Simulation summary

In₃GaAs₂NSb (Cm) by GGA-PBEsol (remark: doubtful: the cell and its end members may not have kept one structure) => ΔH_mix relative to In₃GaAs₃Sb (Cm) and In₃GaN₃Sb (Cm) 114.8 meV per atom